Computed values

Conduction electrons in As2S5 (No. 43) was studied in r²SCAN + spin-orbit coupling, where its peak relaxation-time-normalized power factor at 300 K equals 10 ×10¹⁰ W/(m K² s), its peak relaxation-time-normalized power factor at 600 K equals 21 ×10¹⁰ W/(m K² s) and its peak relaxation-time-normalized power factor at 900 K equals 27 ×10¹⁰ W/(m K² s).